Q: What does r2SCAN+rVV10 give for initially clean m-HfO₂(001) with 17.1 HF/nm² adsorbed (rearranged structure) (in-plane supercell area: 1.05 nm2) (remark: a rebuilt layer, which a real surface needn't reach; from a provisional projection)?
A: The mean ICOHP of the intact back bonds to Hf before the modification (lifted surface O bonded to 2 H of the added atoms) is -7.37 eV and the mean ICOHP of the intact back bonds to Hf after the modification (lifted surface O bonded to 2 H of the added atoms) is -3.19 eV.